First-principles data

When HgCd5Se2Te4 (space group P3m1) is calculated with DFT-PBEsol, the elastic constant C44 is 11.70 GPa, the Poisson's ratio (Hill average) is 0.359, the longitudinal speed of sound in a polycrystal is 3.170 km/s, the transverse speed of sound in a polycrystal is 1.485 km/s and the elastic Debye temperature is 156.5 K.
When rhombohedral Rb₄ZnSb₂ (space group R-3m, No. 166) is calculated with PET-MAD-S 1.6 (machine-learned potential), the elastic constant C44 is 4.06 GPa, the Poisson's ratio (Hill average) is 0.252, the longitudinal speed of sound in a polycrystal is 2.490 km/s, the transverse speed of sound in a polycrystal is 1.433 km/s and the elastic Debye temperature is 130.8 K.
When rhombohedral Mg₃AlGaO₆ (space group R3m, No. 160) is calculated with MACE-MPA-0 (machine-learned potential), the elastic constant C44 is 52.39 GPa, the Poisson's ratio (Hill average) is 0.369, the longitudinal speed of sound in a polycrystal is 7.574 km/s, the transverse speed of sound in a polycrystal is 3.446 km/s and the elastic Debye temperature is 515.8 K.
We ran GFN1-xTB (tight binding) on tetragonal Sn₃Si₂ (space group I4₁/amd, No. 141) and found that its elastic constant C44 is 25.96 GPa, its Poisson's ratio (Hill average) is 0.356, its Vickers hardness (empirical estimate) is 3.163 GPa, its longitudinal speed of sound in a polycrystal is 4.399 km/s, its transverse speed of sound in a polycrystal is 2.082 km/s and its elastic Debye temperature is 228.8 K.
When tetragonal CsZn₄Bi₃ (space group P4/mmm, No. 123) is calculated with PET-MAD-S 1.6 (machine-learned potential), the elastic constant C44 is 11.30 GPa, the Poisson's ratio (Hill average) is 0.296, the longitudinal speed of sound in a polycrystal is 2.295 km/s, the transverse speed of sound in a polycrystal is 1.235 km/s and the elastic Debye temperature is 132.5 K.
When trigonal Zr₂SnSe₃Te₃ (space group P3m1, No. 156) is calculated with r2SCAN+rVV10, the elastic constant C44 is 7.36 GPa and the Poisson's ratio (Hill average) is 0.263.
We ran DFT-PBEsol on ScInSe2 (space group R-3m) and found that its elastic constant C44 is 31.01 GPa, its Poisson's ratio (Hill average) is 0.249, its longitudinal speed of sound in a polycrystal is 3.941 km/s, its transverse speed of sound in a polycrystal is 2.277 km/s and its elastic Debye temperature is 259.9 K.
When hexagonal Zr₃PdAl₃Ge₂ (space group P-62m, No. 189) is calculated with PET-OMat-S (machine-learned potential), the elastic constant C44 is 70.62 GPa, the Poisson's ratio (Hill average) is 0.404, the longitudinal speed of sound in a polycrystal is 4.801 km/s, the transverse speed of sound in a polycrystal is 1.929 km/s and the elastic Debye temperature is 249.5 K.
When Ta4Al2CN (space group P-3m1) is calculated with PET-OMat-S (machine-learned potential), the elastic constant C44 is 135.2 GPa, the Poisson's ratio (Hill average) is 0.287, the longitudinal speed of sound in a polycrystal is 5.114 km/s, the transverse speed of sound in a polycrystal is 2.796 km/s and the elastic Debye temperature is 382.2 K.
When LaInAl3 (space group I4mm) is calculated with PET-MAD-S 1.6 (machine-learned potential), the elastic constant C44 is 21.59 GPa, the Poisson's ratio (Hill average) is 0.328, the longitudinal speed of sound in a polycrystal is 4.753 km/s, the transverse speed of sound in a polycrystal is 2.407 km/s and the elastic Debye temperature is 285.4 K.
When tetragonal Zn₂SnSiP₄ (space group I-4, No. 82) is calculated with PET-MAD-S 1.6 (machine-learned potential), the elastic constant C44 is 59.26 GPa, the Poisson's ratio (Hill average) is 0.245, the longitudinal speed of sound in a polycrystal is 5.746 km/s, the transverse speed of sound in a polycrystal is 3.339 km/s and the elastic Debye temperature is 401.5 K.
We ran MACE-MPA-0 (machine-learned potential) on hexagonal Hf₄SnPN₂ (space group P-6m2, No. 187) and found that its elastic constant C44 is 99.75 GPa, its Poisson's ratio (Hill average) is 0.293, its longitudinal speed of sound in a polycrystal is 4.634 km/s, its transverse speed of sound in a polycrystal is 2.507 km/s and its elastic Debye temperature is 332.5 K.